Relaxed structures from a DFT study of an adatom of Al on free-standing monolayer antimonene (buckled honeycomb)

They can include metastable forms and reference structures, such as a clean host or a free molecule. Learned potentials proposed many of the starting structures, and made any amorphous part.

A slab (AlSb72, charge +1), relaxed in rev-vdW-DF2:
73
Lattice="24.5874 0 0 -12.2937 21.2933 0 0 0 18" pbc="T T F"
Sb 10.409 17.649 7.014
Sb 12.459 14.058 7.71
Sb -10.043 17.67 7.709
Sb 10.259 10.636 7.847
Sb -8.18 21.287 7.847
Sb 24.44 0.207 7.919
Sb 7.943 14.22 7.918
Sb 6.138 3.566 7.96
Sb 8.178 7.097 7.96
Sb 14.424 10.587 8
Sb -8.068 14.122 7.969
Sb -6.056 17.703 7.999
Sb -4.051 21.275 8.049
Sb 10.28 3.528 8.087
Sb 2.002 3.591 8.082
Sb 4.061 7.119 8.109
Sb 12.334 7.066 8.05
Sb 6.088 10.665 8.081
Sb -6.068 10.591 8.241
Sb -4.011 14.155 8.239
Sb 16.443 7.047 8.286
Sb -0.027 7.102 8.311
Sb 2.032 10.668 8.309
Sb -1.98 17.725 8.282
Sb 14.382 3.508 8.378
Sb 22.464 3.528 8.438
Sb -4.073 7.052 8.432
Sb -2.015 10.627 8.375
Sb 0.052 14.197 8.428
Sb 4.079 14.27 8.435
Sb 0.055 21.28 8.376
Sb 2.068 17.756 8.549
Sb 18.44 3.527 8.553
Sb 4.116 21.282 8.736
Sb 6.198 17.884 8.895
Sb 8.101 21.179 8.897
Sb 10.307 15.446 8.994
Sb 12.266 18.839 8.994
Sb 14.366 15.365 9.427
Al 9.579 18.129 9.429
Sb 2.066 1.106 9.548
Sb 12.302 11.816 9.507
Sb 8.271 11.853 9.546
Sb -8.18 18.927 9.506
Sb 6.104 1.175 9.568
Sb 8.173 4.745 9.626
Sb 10.23 8.322 9.568
Sb 4.128 4.703 9.681
Sb 6.187 8.269 9.681
Sb 14.305 8.306 9.747
Sb 16.378 11.834 9.712
Sb -6.158 15.388 9.711
Sb -4.139 18.947 9.745
Sb 10.168 1.216 9.802
Sb 12.226 4.781 9.804
Sb 0.066 4.702 9.907
Sb 2.098 8.253 9.884
Sb -4.105 11.835 9.944
Sb 4.157 11.788 9.905
Sb -2.015 8.272 10.036
Sb 18.421 8.293 9.972
Sb 0.025 11.806 10.034
Sb -2.069 15.39 9.969
Sb 22.724 1.147 10.054
Sb 16.338 4.787 10.061
Sb 6.271 15.235 10.052
Sb -0.075 18.945 10.057
Sb 14.237 1.243 10.154
Sb 20.5 4.745 10.158
Sb 2.043 15.363 10.154
Sb 18.378 1.311 10.386
Sb 3.955 18.916 10.385
Sb 7.789 19.161 10.986

A slab (AlSb72, net moment 1 μB), relaxed in rev-vdW-DF2:
73
Lattice="24.5874 0 0 -12.2937 21.2933 0 0 0 18" pbc="T T F"
Sb 0.178 0.752 7.221
Sb -6.14 10.633 7.91
Sb -4.046 7.015 7.954
Sb 16.399 7.048 7.955
Sb -2.018 10.623 7.987
Sb 14.315 10.661 7.997
Sb -4.102 14.209 7.969
Sb 16.353 14.23 8
Sb -8.127 21.267 8.014
Sb 8.19 0.023 8.081
Sb 14.376 3.514 8.12
Sb 10.278 3.555 8.118
Sb 0.005 7.011 8.137
Sb 12.286 7.09 8.069
Sb 2.068 10.624 8.127
Sb 0.025 14.196 8.085
Sb -2.042 17.749 8.053
Sb -6.199 17.76 8.053
Sb 0.002 21.285 8.128
Sb 18.489 3.423 8.236
Sb 6.19 3.605 8.169
Sb 2.187 3.746 8.193
Sb 4.153 7.121 8.221
Sb 8.205 7.118 8.194
Sb 6.175 10.668 8.207
Sb 10.238 10.675 8.182
Sb 2.091 17.739 8.238
Sb 4.118 14.21 8.259
Sb 12.235 14.264 8.279
Sb 4.118 21.251 8.339
Sb 8.192 14.227 8.358
Sb 14.155 17.89 8.397
Sb 22.738 3.109 8.527
Sb 6.207 17.777 8.547
Sb 10.23 17.805 8.777
Sb 8.262 21.278 8.887
Sb 1.999 1.194 9.446
Sb 18.47 8.25 9.545
Al 11.707 21.041 9.528
Sb 14.394 8.283 9.621
Sb -4.11 11.814 9.57
Sb 16.417 11.817 9.582
Sb -6.154 15.355 9.636
Sb 6.145 1.189 9.733
Sb 10.233 1.179 9.746
Sb 12.338 4.743 9.737
Sb 16.418 4.772 9.719
Sb 20.535 4.759 9.739
Sb -2.091 8.272 9.652
Sb -0.032 11.811 9.698
Sb -2.082 15.362 9.664
Sb -4.118 18.918 9.676
Sb 14.284 1.194 9.823
Sb 8.265 4.73 9.803
Sb 2.02 8.265 9.782
Sb 10.301 8.283 9.783
Sb 4.079 11.795 9.827
Sb 12.354 11.803 9.774
Sb 1.996 15.348 9.837
Sb 14.41 15.376 9.802
Sb -0.046 18.919 9.767
Sb -8.158 18.991 9.777
Sb 0.106 4.73 9.905
Sb 4.239 4.804 9.91
Sb 6.181 8.317 9.86
Sb 8.208 11.799 9.889
Sb 6.108 15.309 10.027
Sb 4.016 18.92 10.024
Sb 18.282 1.24 10.113
Sb 10.233 15.259 10.103
Sb 8.11 18.848 10.43
Sb 12.362 18.648 10.533
Sb 22.261 1.361 10.779

A slab (AlSb72, charge -1), relaxed in rev-vdW-DF2:
73
Lattice="24.5874 0 0 -12.2937 21.2933 0 0 0 18" pbc="T T F"
Sb -11.5 21.106 7.168
Sb 2.059 3.648 8.019
Sb 6.198 3.549 8.121
Sb -0.042 7.055 8.103
Sb 4.147 7.112 8.096
Sb -2.073 10.64 8.074
Sb 2.066 10.654 8.095
Sb -4.144 14.222 8.125
Sb 0.014 14.216 8.145
Sb -8.077 21.262 8.124
Sb 8.251 0.02 8.166
Sb 20.473 7.024 8.204
Sb 8.248 7.136 8.247
Sb 18.41 10.618 8.171
Sb -6.252 17.759 8.21
Sb -2.056 17.76 8.172
Sb 12.365 0.018 8.31
Sb 10.292 3.558 8.28
Sb 16.375 7.067 8.33
Sb 6.196 10.68 8.261
Sb 14.302 10.676 8.347
Sb 4.139 14.236 8.344
Sb 16.299 14.246 8.278
Sb 14.375 3.533 8.436
Sb 12.304 7.104 8.365
Sb 10.26 10.676 8.421
Sb 2.086 17.762 8.365
Sb 22.549 3.305 8.464
Sb 18.46 3.471 8.526
Sb 8.215 14.224 8.569
Sb 12.262 14.289 8.604
Sb 14.057 17.963 8.621
Sb 4.131 21.284 8.567
Sb 6.206 17.772 8.707
Sb 8.225 21.245 8.889
Sb 10.262 17.785 9.023
Sb 2.015 1.169 9.434
Al 11.848 20.879 9.429
Sb 4.123 4.746 9.715
Sb -2.049 8.296 9.747
Sb 2.042 8.258 9.691
Sb -4.095 11.836 9.734
Sb -0.014 11.805 9.715
Sb 6.247 1.228 9.81
Sb 0.079 4.732 9.799
Sb 8.17 4.731 9.834
Sb 6.126 8.271 9.826
Sb 4.056 11.781 9.844
Sb -6.155 15.385 9.828
Sb -2.071 15.364 9.763
Sb -4.136 18.934 9.782
Sb 10.242 1.164 9.878
Sb 18.484 8.285 9.856
Sb 16.43 11.859 9.874
Sb 1.99 15.336 9.91
Sb -0.059 18.915 9.897
Sb -8.194 19.029 9.924
Sb 12.278 4.734 9.996
Sb 20.572 4.76 9.997
Sb 10.232 8.268 9.988
Sb 14.363 8.303 9.976
Sb 14.3 1.175 10.084
Sb 16.401 4.77 10.064
Sb 8.156 11.769 10.052
Sb 12.318 11.828 10.086
Sb 14.424 15.371 10.146
Sb 6.085 15.301 10.177
Sb 4.008 18.903 10.179
Sb 18.367 1.209 10.308
Sb 10.205 15.257 10.373
Sb 22.414 1.328 10.556
Sb 8.098 18.903 10.561
Sb 12.338 18.635 10.832
